Computed values

PBE predicts that tetragonal CuHf₂Br (space group P4/nmm) has a calculated density of 9.64 g cm⁻³, a signed distance to the hull of all other phases (positive above) of 218 meV per atom, a cohesion energy of 4.77 eV/atom and a DOS(EF) of 0.90 per eV per atom.